DFT results

| Compound | Space group | Case | Functional | Remark | Overall reaction energy per atom removed [eV] |
|---|---|---|---|---|---|
| HfF4(100) carrying one additional HfF4 formula unit | - | reaction Hf* + 4 F* + 4 C2H6(g) → Hf(C2H5)4(g) + 4 HF(g) at the added Hf atom (originally bonded to 6 F), 1.52 nm² slab cell | ωB97M-V//r2SCAN+rVV10 | r2SCAN+rVV10 missed its lab check on which materials etch | 12.11 |
| SnF4 (001) surface | - | reaction Sn* + 4 F* + 4 SiH4(g) → Sn vacancy + SnH4(g) + 4 SiH3F(g) at a top Sn atom (originally bonded to 6 F), 1.65 nm² slab cell | r2SCAN+rVV10 | this method missed its lab check on which materials etch | 1.49 |
| sixfold-coordinated site on ScF3(100) | - | reaction Sc* + 3 F* + 3 HBr(g) → Sc vacancy + ScBr3(g) + 3 HF(g) at a top Sc atom (originally bonded to 6 F), 1.62 nm² slab cell | r2SCAN+rVV10 | this method missed its lab check on which materials etch; includes a rearrangement of the surface; the vacancy's form may be peculiar to r2SCAN+rVV10 | 4.86 |
| bulk solid phase of GaF3 | R-3c | etch reaction GaF3(s) + 2 Hacnac(g) → GaF(acnac)2(g) + 2 HF(g) (acnac = 4-iminopent-2-en-2-olate) | HSE06-D3(BJ)//r2SCAN+rVV10 | only r2SCAN+rVV10 has a lab check's verdict | 1.35 |
| F-terminated α-Al2O3(0001) (10.2 F/nm²) | - | reaction Al* + 3 F* + CF3COOH(g) → Al vacancy + AlF2(CF3COO)(g) + HF(g) at a top Al atom (originally bonded to 3 F and 3 O), for a reconstructed variant of the surface, lateral cell area 1.37 nm² | RPBE//r2SCAN+rVV10 | r2SCAN+rVV10 missed its lab check on which materials etch; the surface has many rebuilt forms, and lower ones may exist | 2.70 |
| CaF2(111) | - | reaction Ca* + 2 F* + Ga(NMe2)3(g) → Ca vacancy + CaF(NMe2)(g) + GaF(NMe2)2(g) at a top Ca atom (originally bonded to 7 F), 1.52 nm² cell | HSE06-D3(BJ)//r2SCAN+rVV10 | r2SCAN+rVV10 missed its lab check on which materials etch | 7.38 |
| NiF2(110) | - | reaction Ni* + 2 F* + SiH4(g) → Ni vacancy + NiHF(g) + SiH3F(g) at a top Ni atom (originally bonded to 5 F), 1.20 nm² cell | r2SCAN+rVV10 | this method missed its lab check on which materials etch; a structure isn't fully relaxed | 5.49 |
| F-terminated m-HfO2(-111) (18.3 F nm⁻²) | - | reaction Hf* + 4 F* + Zn(C2H5)2(g) → Hf vacancy + HfF3(C2H5)(g) + ZnF(C2H5)(g) at a top Hf atom (originally bonded to 6 F; already out on the surface, 6.3 Å from its lattice site), for a reconstructed variant of the surface, lateral cell area 1.31 nm² | ωB97M-V//r2SCAN+rVV10 | r2SCAN+rVV10 missed its lab check on which materials etch; the surface has many rebuilt forms, and lower ones may exist; the surface is metastable, as it has a lower form | 3.63 |